When the point defect V_Nb^0 in aluminum niobium oxide AlNbO4 [F-43m, #216] (supercell size: 24 atoms) is calculated with HSE, the total spin moment per cell is 5 μB.